Computed values

PtNi7 in P-6m2, -2.4% biaxial strain in the (0001) plane
functional: HSE06
remark: doubtful: the cells may be in different spin or electronic states, so their differences needn't come from the stated change
density of states within about 0.2 eV of the Fermi energy: 0.310 states/eV per atom
near-EF spin polarization: -33.70 %
maximum local spin moment: 1.018 μB

Be7CdS5Se3 in No. 156
functional: HSE06
calculated direct gap Eg,dir: 2.965 eV

TaFeLaBaO6 in No. 82, -1.6% [100] uniaxial strain
functional: HSE06
magnetic moment: 0.40 μ_B/atom

Co2Np in No. 166
functional: PET-OMat-S (machine-learned potential)
remark: doubtful
bulk elastic modulus: 131 GPa

VGaSe4 in No. 30
functional: PET-OMAD-S (machine-learned potential)
volume per atom: 20.1 Å³ per atom

Al2GaIn3Sb5P in No. 8
functional: LDA
remark: doubtful: the gap is so narrow that the bands may be crossed or inverted
calculated direct gap Eg,dir: 0.069 eV

ZnZrMg in No. 129
functional: HSE06
remark: doubtful
Hill-averaged shear modulus GH: 39.67 GPa
isotropic Poisson ratio (VRH): 0.246
speed of sound (longitudinal, polycrystalline): 4.829 km s⁻¹
vt (polycrystal): 2.803 km s⁻¹
θD^el: 342.1 K

FeNb8 in No. 69, at 8 gigapascals
functional: PBEsol
volume per atom: 16.0 Å³ per atom